Relaxed structures from a DFT study of these cases:
- a 2-atom Zn cluster on Al(111)
- a single Zn adatom on Al(111)
- a 3-atom Zn cluster on Al(111)
- a 4-atom Zn cluster on Al(111)
- a 5-atom Zn cluster on Al(111)
- a 6-atom Zn cluster on Al(111)

They can include metastable forms and reference structures, such as a clean host or a free molecule. Learned potentials proposed many of the starting structures, and made any amorphous part.

A slab (Al64Zn), relaxed in r2SCAN+rVV10 with the first 32 atoms held:
65
Lattice="11.284 0 0 5.642 9.7722 0 0 0 25.4" pbc="T T F"
Al 1.41 0.814 2
Al 4.232 0.814 2
Al 7.052 0.814 2
Al 9.874 0.814 2
Al 2.821 3.257 2
Al 5.642 3.257 2
Al 8.463 3.257 2
Al 11.284 3.257 2
Al 4.232 5.7 2
Al 7.052 5.7 2
Al 9.874 5.7 2
Al 12.694 5.7 2
Al 5.642 8.143 2
Al 8.463 8.143 2
Al 11.284 8.143 2
Al 14.105 8.143 2
Al 2.821 1.629 4.303
Al 5.642 1.629 4.303
Al 8.463 1.629 4.303
Al 11.284 1.629 4.303
Al 4.232 4.072 4.303
Al 7.052 4.072 4.303
Al 9.874 4.072 4.303
Al 12.694 4.072 4.303
Al 5.642 6.515 4.303
Al 8.463 6.515 4.303
Al 11.284 6.515 4.303
Al 14.105 6.515 4.303
Al 7.052 8.958 4.303
Al 9.874 8.958 4.303
Al 12.694 8.958 4.303
Al 15.516 8.958 4.303
Al 2.822 0.002 6.588
Al 5.643 0.006 6.595
Al 8.462 0.002 6.589
Al 1.414 2.443 6.586
Al 4.237 2.442 6.595
Al 7.049 2.442 6.596
Al 9.87 2.442 6.589
Al 2.825 4.885 6.586
Al 5.643 4.886 6.589
Al 8.46 4.885 6.589
Al 11.284 4.887 6.617
Al 4.234 7.331 6.586
Al 7.05 7.331 6.586
Al 9.874 7.333 6.587
Al 12.695 7.334 6.586
Al 5.641 9.77 6.587
Al 1.417 0.801 8.901
Al 4.236 0.817 8.914
Al 7.051 0.817 8.917
Al 9.87 0.802 8.903
Al 2.837 3.25 8.914
Al 11.288 3.194 8.898
Al 5.643 3.256 8.917
Al 8.45 3.25 8.917
Al 4.246 5.703 8.903
Al 7.04 5.704 8.903
Al 9.821 5.735 8.899
Al 12.746 5.731 8.891
Al 5.641 8.144 8.906
Al 8.453 8.156 8.9
Al 11.285 8.161 8.914
Al 14.114 8.155 8.903
Zn 11.285 4.884 10.886

A slab (Al64Zn), relaxed in r2SCAN+rVV10 with the first 32 atoms held:
65
Lattice="11.284 0 0 5.642 9.7722 0 0 0 25.4" pbc="T T F"
Al 1.41 0.814 2
Al 4.232 0.814 2
Al 7.052 0.814 2
Al 9.874 0.814 2
Al 2.821 3.257 2
Al 5.642 3.257 2
Al 8.463 3.257 2
Al 11.284 3.257 2
Al 4.232 5.7 2
Al 7.052 5.7 2
Al 9.874 5.7 2
Al 12.694 5.7 2
Al 5.642 8.143 2
Al 8.463 8.143 2
Al 11.284 8.143 2
Al 14.105 8.143 2
Al 2.821 1.629 4.303
Al 5.642 1.629 4.303
Al 8.463 1.629 4.303
Al 11.284 1.629 4.303
Al 4.232 4.072 4.303
Al 7.052 4.072 4.303
Al 9.874 4.072 4.303
Al 12.694 4.072 4.303
Al 5.642 6.515 4.303
Al 8.463 6.515 4.303
Al 11.284 6.515 4.303
Al 14.105 6.515 4.303
Al 7.052 8.958 4.303
Al 9.874 8.958 4.303
Al 12.694 8.958 4.303
Al 15.516 8.958 4.303
Al 2.823 0.002 6.612
Al 5.648 -0.001 6.582
Al 8.465 -0.001 6.584
Al 1.413 2.447 6.582
Al 4.234 2.449 6.581
Al 7.058 2.446 6.582
Al 9.873 2.446 6.582
Al 2.823 4.892 6.591
Al 5.642 4.888 6.584
Al 8.465 4.885 6.582
Al 11.287 4.888 6.584
Al 7.05 7.328 6.582
Al 9.878 7.329 6.582
Al 12.701 7.329 6.591
Al 15.512 7.327 6.591
Al 16.924 9.771 6.582
Al 1.359 0.844 8.89
Al 4.292 0.85 8.886
Al 7.072 0.819 8.896
Al 9.862 0.818 8.896
Al 2.824 3.275 8.909
Al 5.656 3.272 8.896
Al 8.467 3.26 8.901
Al 11.278 3.27 8.896
Al 4.231 5.702 8.912
Al 7.05 5.689 8.896
Al 9.881 5.689 8.896
Al 12.699 5.703 8.911
Al 5.626 8.134 8.911
Al 8.463 8.084 8.89
Al 11.3 8.137 8.909
Al 14.106 8.142 8.912
Zn 2.836 0.009 10.874

A slab (Al64Zn), relaxed in RPBE with the first 32 atoms held:
65
Lattice="11.4993 0 0 5.7497 9.9587 0 0 0 25.8846" pbc="T T F"
Al 1.437 0.83 2.038
Al 4.313 0.83 2.038
Al 7.187 0.83 2.038
Al 10.062 0.83 2.038
Al 2.875 3.319 2.038
Al 5.75 3.319 2.038
Al 8.624 3.319 2.038
Al 11.499 3.319 2.038
Al 4.313 5.809 2.038
Al 7.187 5.809 2.038
Al 10.062 5.809 2.038
Al 12.936 5.809 2.038
Al 5.75 8.298 2.038
Al 8.625 8.298 2.038
Al 11.499 8.298 2.038
Al 14.374 8.298 2.038
Al 2.875 1.66 4.385
Al 5.75 1.66 4.385
Al 8.625 1.66 4.385
Al 11.499 1.66 4.385
Al 4.313 4.15 4.385
Al 7.187 4.15 4.385
Al 10.062 4.15 4.385
Al 12.936 4.15 4.385
Al 5.75 6.639 4.385
Al 8.625 6.639 4.385
Al 11.499 6.639 4.385
Al 14.374 6.639 4.385
Al 7.187 9.129 4.385
Al 10.062 9.129 4.385
Al 12.936 9.129 4.385
Al 15.812 9.129 4.385
Al 0 0 6.684
Al 2.875 0 6.686
Al 5.75 0 6.695
Al 8.624 0 6.687
Al 4.312 2.49 6.695
Al 7.188 2.49 6.695
Al 10.066 2.495 6.699
Al 12.932 2.495 6.7
Al 5.75 4.979 6.687
Al 8.631 4.981 6.699
Al 11.499 4.979 6.75
Al 14.367 4.98 6.699
Al 4.312 7.469 6.684
Al 7.187 7.469 6.684
Al 10.064 7.463 6.699
Al 12.934 7.463 6.699
Al 1.441 0.818 9.035
Al 4.313 0.831 9.048
Al 7.186 0.831 9.048
Al 10.057 0.818 9.035
Al 5.75 3.318 9.048
Al 4.324 5.812 9.035
Al 7.174 5.812 9.035
Al 5.75 8.299 9.028
Al 8.617 8.308 9.036
Al 14.382 8.308 9.035
Al 2.885 3.313 9.06
Al 8.614 3.314 9.059
Al 11.498 3.264 9.082
Al 10.013 5.837 9.083
Al 12.985 5.837 9.085
Al 11.499 8.312 9.059
Zn 11.498 4.976 11.231

A slab (Al64Zn), relaxed in PBEsol with the first 32 atoms held:
65
Lattice="11.3542 0 0 5.6771 9.833 0 0 0 25.558" pbc="T T F"
Al 1.419 0.819 2.012
Al 4.258 0.819 2.012
Al 7.096 0.819 2.012
Al 9.935 0.819 2.012
Al 2.838 3.277 2.012
Al 5.677 3.277 2.012
Al 8.516 3.277 2.012
Al 11.354 3.277 2.012
Al 4.258 5.735 2.012
Al 7.096 5.735 2.012
Al 9.935 5.735 2.012
Al 12.773 5.735 2.012
Al 5.677 8.194 2.012
Al 8.516 8.194 2.012
Al 11.354 8.194 2.012
Al 14.193 8.194 2.012
Al 2.838 1.639 4.33
Al 5.677 1.639 4.33
Al 8.516 1.639 4.33
Al 11.354 1.639 4.33
Al 4.258 4.097 4.33
Al 7.096 4.097 4.33
Al 9.935 4.097 4.33
Al 12.773 4.097 4.33
Al 5.677 6.556 4.33
Al 8.516 6.556 4.33
Al 11.354 6.556 4.33
Al 14.193 6.556 4.33
Al 7.096 9.014 4.33
Al 9.935 9.014 4.33
Al 12.773 9.014 4.33
Al 15.613 9.014 4.33
Al 2.84 0.002 6.616
Al 5.679 0.006 6.624
Al 8.515 0.002 6.617
Al 1.423 2.458 6.615
Al 4.263 2.458 6.623
Al 7.093 2.457 6.624
Al 9.932 2.458 6.617
Al 2.842 4.916 6.615
Al 5.678 4.916 6.617
Al 8.513 4.915 6.617
Al 11.354 4.917 6.646
Al 4.26 7.377 6.615
Al 7.094 7.376 6.615
Al 9.935 7.379 6.615
Al 12.774 7.38 6.615
Al 5.676 9.831 6.615
Al 1.425 0.805 8.938
Al 9.931 0.807 8.941
Al 11.358 3.214 8.936
Al 4.272 5.738 8.941
Al 7.084 5.739 8.941
Al 9.882 5.771 8.937
Al 12.826 5.766 8.929
Al 5.676 8.194 8.944
Al 8.506 8.207 8.938
Al 14.202 8.206 8.941
Al 4.262 0.822 8.952
Al 7.095 0.822 8.955
Al 2.855 3.27 8.952
Al 5.678 3.276 8.955
Al 8.502 3.27 8.955
Al 11.355 8.212 8.952
Zn 11.356 4.915 10.936

A slab (Al64Zn2), relaxed in r2SCAN+rVV10 with the first 32 atoms held:
66
Lattice="11.284 0 0 5.642 9.7722 0 0 0 25.4" pbc="T T F"
Al 1.41 0.814 2
Al 4.232 0.814 2
Al 7.052 0.814 2
Al 9.874 0.814 2
Al 2.821 3.257 2
Al 5.642 3.257 2
Al 8.463 3.257 2
Al 11.284 3.257 2
Al 4.232 5.7 2
Al 7.052 5.7 2
Al 9.874 5.7 2
Al 12.694 5.7 2
Al 5.642 8.143 2
Al 8.463 8.143 2
Al 11.284 8.143 2
Al 14.105 8.143 2
Al 2.821 1.629 4.303
Al 5.642 1.629 4.303
Al 8.463 1.629 4.303
Al 11.284 1.629 4.303
Al 4.232 4.072 4.303
Al 7.052 4.072 4.303
Al 9.874 4.072 4.303
Al 12.694 4.072 4.303
Al 5.642 6.515 4.303
Al 8.463 6.515 4.303
Al 11.284 6.515 4.303
Al 14.105 6.515 4.303
Al 7.052 8.958 4.303
Al 9.874 8.958 4.303
Al 12.694 8.958 4.303
Al 15.516 8.958 4.303
Al 12.698 2.484 6.548
Al 2.85 -0.001 6.586
Al 5.641 0.003 6.604
Al 8.472 0.003 6.605
Al 4.243 2.443 6.595
Al 7.056 2.444 6.585
Al 9.869 2.444 6.595
Al 2.828 4.898 6.59
Al 5.646 4.888 6.584
Al 8.467 4.889 6.584
Al 11.286 4.9 6.589
Al 7.054 7.328 6.586
Al 9.884 7.33 6.584
Al 12.699 7.332 6.592
Al 15.51 7.329 6.585
Al 16.902 9.77 6.588
Al 1.413 0.91 8.726
Al 7.06 0.815 8.921
Al 2.835 3.292 8.897
Al 5.654 3.263 8.905
Al 8.463 3.262 8.904
Al 11.278 3.296 8.895
Al 4.233 5.696 8.909
Al 7.058 5.678 8.892
Al 9.878 5.7 8.906
Al 12.699 5.707 8.913
Al 5.625 8.086 8.903
Al 8.481 8.095 8.898
Al 11.306 8.129 8.909
Al 14.091 8.128 8.911
Al 4.28 0.833 8.975
Al 9.842 0.829 8.981
Zn 0.182 0.059 10.878
Zn 2.674 0.087 10.879

A slab (Al64Zn2), relaxed in r2SCAN+rVV10 with the first 32 atoms held:
66
Lattice="11.284 0 0 5.642 9.7722 0 0 0 25.4" pbc="T T F"
Al 1.41 0.814 2
Al 4.232 0.814 2
Al 7.052 0.814 2
Al 9.874 0.814 2
Al 2.821 3.257 2
Al 5.642 3.257 2
Al 8.463 3.257 2
Al 11.284 3.257 2
Al 4.232 5.7 2
Al 7.052 5.7 2
Al 9.874 5.7 2
Al 12.694 5.7 2
Al 5.642 8.143 2
Al 8.463 8.143 2
Al 11.284 8.143 2
Al 14.105 8.143 2
Al 2.821 1.629 4.303
Al 5.642 1.629 4.303
Al 8.463 1.629 4.303
Al 11.284 1.629 4.303
Al 4.232 4.072 4.303
Al 7.052 4.072 4.303
Al 9.874 4.072 4.303
Al 12.694 4.072 4.303
Al 5.642 6.515 4.303
Al 8.463 6.515 4.303
Al 11.284 6.515 4.303
Al 14.105 6.515 4.303
Al 7.052 8.958 4.303
Al 9.874 8.958 4.303
Al 12.694 8.958 4.303
Al 15.516 8.958 4.303
Al 0.001 0.002 6.603
Al 8.468 0.004 6.605
Al 1.411 2.438 6.612
Al 7.06 2.44 6.614
Al 9.877 2.447 6.583
Al 4.237 2.461 6.567
Al 5.647 4.903 6.581
Al 8.469 4.886 6.583
Al 11.287 4.887 6.583
Al 14.109 4.903 6.581
Al 7.052 7.332 6.589
Al 9.878 7.325 6.58
Al 12.705 7.332 6.589
Al 15.52 7.346 6.591
Al 8.43 9.765 6.562
Al 11.325 9.766 6.562
Al 4.237 0.715 8.717
Al 9.877 0.828 8.919
Al 2.822 3.315 8.899
Al 5.663 3.325 8.903
Al 8.478 3.277 8.91
Al 11.284 3.276 8.907
Al 4.238 5.743 8.892
Al 7.065 5.718 8.905
Al 9.881 5.706 8.898
Al 12.699 5.713 8.902
Al 5.638 8.15 8.915
Al 8.453 8.127 8.895
Al 11.307 8.124 8.894
Al 14.12 8.149 8.914
Al 1.362 0.809 8.984
Al 7.107 0.812 8.989
Zn 2.989 1.542 10.877
Zn 5.462 1.573 10.875

A slab (Al64Zn2), relaxed in r2SCAN+rVV10 with the first 32 atoms held:
66
Lattice="11.284 0 0 5.642 9.7722 0 0 0 25.4" pbc="T T F"
Al 1.41 0.814 2
Al 4.232 0.814 2
Al 7.052 0.814 2
Al 9.874 0.814 2
Al 2.821 3.257 2
Al 5.642 3.257 2
Al 8.463 3.257 2
Al 11.284 3.257 2
Al 4.232 5.7 2
Al 7.052 5.7 2
Al 9.874 5.7 2
Al 12.694 5.7 2
Al 5.642 8.143 2
Al 8.463 8.143 2
Al 11.284 8.143 2
Al 14.105 8.143 2
Al 2.821 1.629 4.303
Al 5.642 1.629 4.303
Al 8.463 1.629 4.303
Al 11.284 1.629 4.303
Al 4.232 4.072 4.303
Al 7.052 4.072 4.303
Al 9.874 4.072 4.303
Al 12.694 4.072 4.303
Al 5.642 6.515 4.303
Al 8.463 6.515 4.303
Al 11.284 6.515 4.303
Al 14.105 6.515 4.303
Al 7.052 8.958 4.303
Al 9.874 8.958 4.303
Al 12.694 8.958 4.303
Al 15.516 8.958 4.303
Al 5.643 0.001 6.63
Al 4.234 2.448 6.589
Al 7.052 2.448 6.59
Al 9.874 2.444 6.585
Al 12.693 2.444 6.585
Al 2.823 4.888 6.588
Al 5.644 4.892 6.595
Al 8.461 4.888 6.59
Al 11.283 4.886 6.585
Al 4.237 7.329 6.594
Al 7.049 7.327 6.596
Al 9.868 7.33 6.592
Al 12.699 7.33 6.589
Al 5.642 9.771 6.59
Al 8.46 9.768 6.591
Al 14.108 9.77 6.589
Al 1.395 0.817 8.903
Al 9.892 0.817 8.904
Al 4.166 0.854 8.896
Al 7.118 0.851 8.896
Al 2.811 3.272 8.901
Al 5.643 3.28 8.919
Al 8.474 3.272 8.904
Al 11.284 3.258 8.902
Al 4.235 5.702 8.913
Al 7.05 5.702 8.917
Al 9.868 5.686 8.904
Al 12.702 5.684 8.901
Al 5.643 8.14 8.916
Al 8.444 8.132 8.923
Al 11.287 8.068 8.9
Al 14.127 8.133 8.917
Zn 5.642 0.004 10.801
Zn 5.533 0.06 13.284

A slab (Al64Zn2), relaxed in r2SCAN+rVV10 with the first 32 atoms held:
66
Lattice="11.284 0 0 5.642 9.7722 0 0 0 25.4" pbc="T T F"
Al 1.41 0.814 2
Al 4.232 0.814 2
Al 7.052 0.814 2
Al 9.874 0.814 2
Al 2.821 3.257 2
Al 5.642 3.257 2
Al 8.463 3.257 2
Al 11.284 3.257 2
Al 4.232 5.7 2
Al 7.052 5.7 2
Al 9.874 5.7 2
Al 12.694 5.7 2
Al 5.642 8.143 2
Al 8.463 8.143 2
Al 11.284 8.143 2
Al 14.105 8.143 2
Al 2.821 1.629 4.303
Al 5.642 1.629 4.303
Al 8.463 1.629 4.303
Al 11.284 1.629 4.303
Al 4.232 4.072 4.303
Al 7.052 4.072 4.303
Al 9.874 4.072 4.303
Al 12.694 4.072 4.303
Al 5.642 6.515 4.303
Al 8.463 6.515 4.303
Al 11.284 6.515 4.303
Al 14.105 6.515 4.303
Al 7.052 8.958 4.303
Al 9.874 8.958 4.303
Al 12.694 8.958 4.303
Al 15.516 8.958 4.303
Al 0.003 0 6.583
Al 2.824 -0.001 6.586
Al 1.414 2.445 6.582
Al 4.231 2.445 6.582
Al 9.873 2.447 6.588
Al 7.056 2.452 6.583
Al 2.822 4.887 6.583
Al 5.646 4.888 6.586
Al 8.467 4.891 6.591
Al 11.283 4.89 6.586
Al 4.234 7.332 6.584
Al 7.059 7.328 6.59
Al 9.871 7.326 6.591
Al 12.693 7.331 6.589
Al 11.278 9.768 6.583
Al 14.115 9.77 6.626
Al 1.433 0.819 8.9
Al 4.217 0.818 8.901
Al 6.987 0.851 8.858
Al 9.945 0.852 8.904
Al 2.825 3.26 8.899
Al 5.634 3.273 8.899
Al 8.465 3.278 8.915
Al 11.298 3.275 8.899
Al 4.241 5.688 8.897
Al 7.057 5.702 8.908
Al 9.872 5.702 8.914
Al 12.691 5.689 8.898
Al 5.665 8.133 8.904
Al 8.464 8.141 8.911
Al 11.263 8.133 8.916
Al 14.108 8.078 8.91
Zn 8.464 0.025 10.806
Zn 7.218 0.696 12.859

A slab (Al64Zn2), relaxed in RPBE with the first 32 atoms held:
66
Lattice="11.4993 0 0 5.7497 9.9587 0 0 0 25.8846" pbc="T T F"
Al 1.437 0.83 2.038
Al 4.313 0.83 2.038
Al 7.187 0.83 2.038
Al 10.062 0.83 2.038
Al 2.875 3.319 2.038
Al 5.75 3.319 2.038
Al 8.624 3.319 2.038
Al 11.499 3.319 2.038
Al 4.313 5.809 2.038
Al 7.187 5.809 2.038
Al 10.062 5.809 2.038
Al 12.936 5.809 2.038
Al 5.75 8.298 2.038
Al 8.625 8.298 2.038
Al 11.499 8.298 2.038
Al 14.374 8.298 2.038
Al 2.875 1.66 4.385
Al 5.75 1.66 4.385
Al 8.625 1.66 4.385
Al 11.499 1.66 4.385
Al 4.313 4.15 4.385
Al 7.187 4.15 4.385
Al 10.062 4.15 4.385
Al 12.936 4.15 4.385
Al 5.75 6.639 4.385
Al 8.625 6.639 4.385
Al 11.499 6.639 4.385
Al 14.374 6.639 4.385
Al 7.187 9.129 4.385
Al 10.062 9.129 4.385
Al 12.936 9.129 4.385
Al 15.812 9.129 4.385
Al 5.742 0.004 6.71
Al 8.633 0.004 6.71
Al 4.321 2.48 6.701
Al 7.187 2.484 6.683
Al 10.053 2.48 6.7
Al 12.937 2.516 6.661
Al 5.752 4.977 6.68
Al 8.621 4.977 6.68
Al 11.498 4.986 6.686
Al 14.376 4.985 6.686
Al 7.186 7.472 6.698
Al 10.065 7.472 6.688
Al 12.937 7.472 6.692
Al 15.807 7.471 6.688
Al 8.647 9.956 6.715
Al 17.225 9.955 6.715
Al 1.436 0.92 8.906
Al 2.885 3.348 9.033
Al 5.758 3.318 9.033
Al 8.618 3.317 9.033
Al 11.488 3.35 9.031
Al 4.31 5.8 9.035
Al 7.187 5.777 9.021
Al 10.061 5.803 9.034
Al 12.936 5.813 9.044
Al 11.514 8.283 9.047
Al 14.356 8.282 9.047
Al 4.358 0.845 9.145
Al 7.189 0.828 9.057
Al 10.021 0.843 9.146
Al 5.731 8.233 9.07
Al 8.636 8.24 9.071
Zn 0.139 0.044 11.151
Zn 2.752 0.067 11.154

A slab (Al64Zn2), relaxed in PBEsol with the first 32 atoms held:
66
Lattice="11.3542 0 0 5.6771 9.833 0 0 0 25.558" pbc="T T F"
Al 1.419 0.819 2.012
Al 4.258 0.819 2.012
Al 7.096 0.819 2.012
Al 9.935 0.819 2.012
Al 2.838 3.277 2.012
Al 5.677 3.277 2.012
Al 8.516 3.277 2.012
Al 11.354 3.277 2.012
Al 4.258 5.735 2.012
Al 7.096 5.735 2.012
Al 9.935 5.735 2.012
Al 12.773 5.735 2.012
Al 5.677 8.194 2.012
Al 8.516 8.194 2.012
Al 11.354 8.194 2.012
Al 14.193 8.194 2.012
Al 2.838 1.639 4.33
Al 5.677 1.639 4.33
Al 8.516 1.639 4.33
Al 11.354 1.639 4.33
Al 4.258 4.097 4.33
Al 7.096 4.097 4.33
Al 9.935 4.097 4.33
Al 12.773 4.097 4.33
Al 5.677 6.556 4.33
Al 8.516 6.556 4.33
Al 11.354 6.556 4.33
Al 14.193 6.556 4.33
Al 7.096 9.014 4.33
Al 9.935 9.014 4.33
Al 12.773 9.014 4.33
Al 15.613 9.014 4.33
Al 5.672 0.002 6.634
Al 8.522 0.002 6.634
Al 4.266 2.452 6.625
Al 7.097 2.453 6.611
Al 9.927 2.451 6.625
Al 12.774 2.495 6.577
Al 5.679 4.915 6.608
Al 8.514 4.915 6.608
Al 11.352 4.925 6.614
Al 14.195 4.924 6.615
Al 7.096 7.374 6.619
Al 9.941 7.375 6.614
Al 12.773 7.376 6.62
Al 15.605 7.374 6.613
Al 8.542 9.828 6.624
Al 17.004 9.827 6.625
Al 1.418 0.916 8.761
Al 2.849 3.305 8.939
Al 5.685 3.276 8.936
Al 8.51 3.275 8.936
Al 11.344 3.307 8.937
Al 4.255 5.725 8.938
Al 7.096 5.705 8.923
Al 9.935 5.729 8.938
Al 12.773 5.738 8.945
Al 4.306 0.835 9.026
Al 7.099 0.817 8.958
Al 9.893 0.832 9.029
Al 5.657 8.127 8.954
Al 8.529 8.133 8.956
Al 11.369 8.178 8.951
Al 14.176 8.177 8.951
Zn 0.173 0.055 10.914
Zn 2.681 0.077 10.916

A slab (Al64Zn2), relaxed in RPBE with the first 32 atoms held:
66
Lattice="11.4993 0 0 5.7497 9.9587 0 0 0 25.8846" pbc="T T F"
Al 1.437 0.83 2.038
Al 4.313 0.83 2.038
Al 7.187 0.83 2.038
Al 10.062 0.83 2.038
Al 2.875 3.319 2.038
Al 5.75 3.319 2.038
Al 8.624 3.319 2.038
Al 11.499 3.319 2.038
Al 4.313 5.809 2.038
Al 7.187 5.809 2.038
Al 10.062 5.809 2.038
Al 12.936 5.809 2.038
Al 5.75 8.298 2.038
Al 8.625 8.298 2.038
Al 11.499 8.298 2.038
Al 14.374 8.298 2.038
Al 2.875 1.66 4.385
Al 5.75 1.66 4.385
Al 8.625 1.66 4.385
Al 11.499 1.66 4.385
Al 4.313 4.15 4.385
Al 7.187 4.15 4.385
Al 10.062 4.15 4.385
Al 12.936 4.15 4.385
Al 5.75 6.639 4.385
Al 8.625 6.639 4.385
Al 11.499 6.639 4.385
Al 14.374 6.639 4.385
Al 7.187 9.129 4.385
Al 10.062 9.129 4.385
Al 12.936 9.129 4.385
Al 15.812 9.129 4.385
Al 0 -0.001 6.688
Al 2.88 0 6.7
Al 8.619 0 6.7
Al 1.438 2.49 6.682
Al 4.315 2.485 6.7
Al 7.184 2.485 6.701
Al 10.061 2.489 6.683
Al 2.875 4.98 6.687
Al 5.75 4.98 6.694
Al 8.624 4.98 6.688
Al 11.499 4.981 6.683
Al 4.312 7.469 6.694
Al 7.187 7.469 6.694
Al 10.065 7.475 6.701
Al 12.934 7.474 6.7
Al 5.75 0 6.768
Al 1.421 0.833 9.034
Al 10.076 0.832 9.035
Al 2.864 3.333 9.034
Al 8.633 3.332 9.035
Al 11.499 3.32 9.023
Al 4.313 5.81 9.048
Al 7.186 5.81 9.049
Al 10.056 5.795 9.035
Al 12.942 5.796 9.035
Al 5.75 8.298 9.049
Al 4.249 0.867 9.084
Al 7.248 0.865 9.089
Al 5.749 3.338 9.057
Al 11.499 8.229 9.089
Al 8.609 8.29 9.058
Al 14.39 8.29 9.057
Zn 5.746 0.004 11.111
Zn 11.499 9.954 13.758

A slab (Al64Zn2), relaxed in PBEsol with the first 32 atoms held:
66
Lattice="11.3542 0 0 5.6771 9.833 0 0 0 25.558" pbc="T T F"
Al 1.419 0.819 2.012
Al 4.258 0.819 2.012
Al 7.096 0.819 2.012
Al 9.935 0.819 2.012
Al 2.838 3.277 2.012
Al 5.677 3.277 2.012
Al 8.516 3.277 2.012
Al 11.354 3.277 2.012
Al 4.258 5.735 2.012
Al 7.096 5.735 2.012
Al 9.935 5.735 2.012
Al 12.773 5.735 2.012
Al 5.677 8.194 2.012
Al 8.516 8.194 2.012
Al 11.354 8.194 2.012
Al 14.193 8.194 2.012
Al 2.838 1.639 4.33
Al 5.677 1.639 4.33
Al 8.516 1.639 4.33
Al 11.354 1.639 4.33
Al 4.258 4.097 4.33
Al 7.096 4.097 4.33
Al 9.935 4.097 4.33
Al 12.773 4.097 4.33
Al 5.677 6.556 4.33
Al 8.516 6.556 4.33
Al 11.354 6.556 4.33
Al 14.193 6.556 4.33
Al 7.096 9.014 4.33
Al 9.935 9.014 4.33
Al 12.773 9.014 4.33
Al 15.613 9.014 4.33
Al 4.26 2.463 6.617
Al 7.096 2.463 6.618
Al 9.936 2.459 6.613
Al 12.772 2.459 6.613
Al 2.841 4.919 6.617
Al 5.679 4.922 6.623
Al 8.514 4.919 6.618
Al 11.353 4.917 6.614
Al 4.263 7.374 6.623
Al 7.093 7.373 6.624
Al 9.93 7.375 6.62
Al 12.778 7.376 6.618
Al 5.677 9.832 6.618
Al 8.512 9.829 6.619
Al 14.196 9.83 6.617
Al 5.678 0.001 6.659
Al 1.403 0.822 8.941
Al 9.954 0.822 8.942
Al 4.192 0.86 8.934
Al 7.163 0.856 8.934
Al 2.828 3.292 8.939
Al 8.527 3.293 8.942
Al 11.354 3.278 8.94
Al 9.929 5.721 8.941
Al 12.781 5.72 8.939
Al 11.357 8.118 8.938
Al 5.678 3.3 8.957
Al 4.262 5.737 8.951
Al 7.094 5.737 8.955
Al 5.678 8.191 8.954
Al 8.497 8.183 8.961
Al 14.215 8.183 8.955
Zn 5.677 0.004 10.85
Zn 5.568 0.061 13.35

A slab (Al64Zn3), relaxed in r2SCAN+rVV10 with the first 32 atoms held:
67
Lattice="11.284 0 0 5.642 9.7722 0 0 0 25.4" pbc="T T F"
Al 1.41 0.814 2
Al 4.232 0.814 2
Al 7.052 0.814 2
Al 9.874 0.814 2
Al 2.821 3.257 2
Al 5.642 3.257 2
Al 8.463 3.257 2
Al 11.284 3.257 2
Al 4.232 5.7 2
Al 7.052 5.7 2
Al 9.874 5.7 2
Al 12.694 5.7 2
Al 5.642 8.143 2
Al 8.463 8.143 2
Al 11.284 8.143 2
Al 14.105 8.143 2
Al 2.821 1.629 4.303
Al 5.642 1.629 4.303
Al 8.463 1.629 4.303
Al 11.284 1.629 4.303
Al 4.232 4.072 4.303
Al 7.052 4.072 4.303
Al 9.874 4.072 4.303
Al 12.694 4.072 4.303
Al 5.642 6.515 4.303
Al 8.463 6.515 4.303
Al 11.284 6.515 4.303
Al 14.105 6.515 4.303
Al 7.052 8.958 4.303
Al 9.874 8.958 4.303
Al 12.694 8.958 4.303
Al 15.516 8.958 4.303
Al 2.824 0.001 6.586
Al 4.246 2.452 6.607
Al 7.035 2.455 6.607
Al 9.895 2.455 6.605
Al 12.684 2.452 6.605
Al 2.823 4.887 6.587
Al 5.643 4.873 6.606
Al 8.465 4.901 6.555
Al 11.286 4.873 6.605
Al 7.057 7.332 6.586
Al 9.876 7.331 6.586
Al 12.709 7.338 6.607
Al 15.505 7.337 6.606
Al 5.656 9.767 6.555
Al 11.275 9.767 6.555
Al 14.107 9.751 6.606
Al 6.979 0.772 8.822
Al 9.952 0.772 8.82
Al 8.466 3.347 8.821
Al 1.437 0.804 8.896
Al 4.21 0.805 8.898
Al 2.823 3.261 8.918
Al 4.231 5.7 8.918
Al 7.053 5.729 8.897
Al 9.878 5.729 8.896
Al 12.699 5.701 8.918
Al 5.667 8.13 8.896
Al 8.466 8.146 8.893
Al 11.264 8.13 8.898
Al 5.618 3.275 9.03
Al 11.314 3.275 9.027
Al 14.108 8.114 9.03
Zn 8.468 0.147 10.932
Zn 7.183 2.373 10.931
Zn 9.754 2.373 10.931
